We ran DFT-r2SCAN on orthorhombic Y2Co5Si4 (Fmmm, No. 69) and found that its states at the Fermi level is 0.53 per eV per atom.